DFT results

Formula & Space group & Case & Theory & Remark & Result \\
\hline
HfTiSnS6 & R-3 & R-3 order with 100% unlike pairs & HSE06+D3 & - & total energy with respect to the R3-ordered phase 0.103 meV/atom \\
Yb4P2O & I4/mmm & - & PBEsol & - & elastic constant C13 32.00 GPa; elastic constant C33 155.2 GPa; elastic constant C44 42.60 GPa; median optical excitation energy 3.876 eV; Voigt-Reuss-Hill Poisson ratio ν_VRH 0.216; longitudinal acoustic velocity (polycrystalline average) 4.046 km/s \\
Rb4BeAsP & P1 & - & DD-RSH-CAM & - & theoretical VBM–CBM gap 2.11 eV \\
Co5Ni3 & Cmmm & +2.25% uniaxial strain along [100], other dimensions held & PET-OMat-S (machine-learned potential) & - & strain energy 4.181 meV/atom; uniaxial stress (tension positive) 5.474 GPa \\
InScO3 & R3m & - & PBEsol & - & K0 165 GPa \\
Sn3Pb5O8 & Cm & - & PBEsol & - & electron effective mass m* 0.40 m₀ \\
CoCu5Ni2 & I4/mmm & - & r²SCAN & - & theoretical density 9.149 g/cc; mean NN distance 2.491 Å; a 3.568 Å; lattice parameter c 14.08 Å; mean bond length between the Co site and its 12 nearest neighbours 2.529 Å \\
CaZnSiGeN4 & I-4 & -1% biaxial strain in the (001) plane & r²SCAN50 & - & theoretical lowest direct band-gap energy E_dir 7.029 eV \\
SrLi2O2 & I41/amd & - & GW (G₀W₀@r²SCAN) & - & theoretical lowest direct band-gap energy E_dir 5.185 eV \\
In2AsSb2P5 & I-4m2 & - & HISS+SOC & - & theoretical VBM–CBM gap 0.00 eV \\
Ni2CoCuSn4 & P-3m1 & - & HSE06 & - & volume per atom 17.2 Å^3/atom \\
CrCu3 & Pm-3m & - & PBEsol & not the ground state & net magnetization 1.03 μB per atom \\
CrRh3 & Pm-3m & -2% biaxial strain in the (001) plane & MACE-MPA-0 (machine-learned potential) & - & volume per atom 13.5 Å^3/atom \\
Li2SrNb2O7 & I4/mmm & - & SCAN & - & electron effective mass m* 0.44 m₀ \\
MoPt2Se5Te & Cm & - & HSE06 & - & theoretical VBM–CBM gap 0.49 eV \\
C3H6CrN2O6 & P21/m & at 0.5 GPa & rVV10 & - & theoretical VBM–CBM gap 1.25 eV \\
Li3TaS3Te & R3m & - & MACE-MPA-0 (machine-learned potential) & - & K0 14 GPa \\
C6H9N3Te2 & P21 & - & rVV10 & - & Hill-averaged shear modulus GH 4.97 GPa; Young's modulus (Voigt–Reuss–Hill average) 12.73 GPa; Voigt-Reuss-Hill Poisson ratio ν_VRH 0.281; hole conductivity effective mass (directional harmonic mean) 2.979 m₀ \\
BaAlBr6 & Fm-3m & - & MACE-MPA-0 (machine-learned potential) & - & longitudinal acoustic velocity (polycrystalline average) 2.843 km/s; S-wave velocity of the polycrystalline material 1.196 km/s; elastic-constant Debye temperature TD 111.0 K \\
Ca7Sb3O2 & I4/mmm & - & PBEsol & - & formation energy -1.69 eV/atom \\
MnFe3In4 & P4/mmm & - & SOGGA11 & - & formation energy 0.21 eV/atom \\
trirutile-type nickel tantalate & - & - & LDA & doubtful: it includes the strain energy of another functional's geometry & formation energy -2.76 eV/atom \\
Ti3Fe4Ga & P4/mmm & - & AM05 & - & electronic DOS in a window of about ±0.2 eV centered on the Fermi energy 0.625 states/eV per atom \\
NbPt5Pd2 & I4/mmm & - & PET-OMAD-S (machine-learned potential) & - & volume per atom 15.1 Å^3/atom \\